Calculated properties

Formula	Symmetry	experiment	Method	Result
B2 RhGd	-	-	AM05	spin moment of Gd 6.94 μB; spin moment of Rh 0.05 μB
GdIr2	Fd-3m	-	r2SCAN	spin moment of Gd 7.10 μB
Gd2CuO4	I4/mmm	-	RPBE	spin moment of Gd 6.80 μB; spin moment of Cu 0.07 μB
GdPdBi	F-43m	-	AM05	spin moment of Gd 6.94 μB
GdRh2	Fd-3m	-	r2SCAN+D4	spin moment of Gd 7.12 μB
zircon gadolinium orthovanadate	-	-	PBE	spin moment of Gd 6.83 μB
Gd<sub>2</sub>Ba<sub>3</sub>P<sub>4</sub>S<sub>16</sub>	Pbcn	-	HSE06+D3	spin moment of Gd 6.99 μB
GdAlO3 perovskite	Pnma	ordered moment = 6.1 μB (for Gd, below 0.83 of the Néel temperature, neutron diffraction)	rVV10	spin moment of Gd 6.80 μB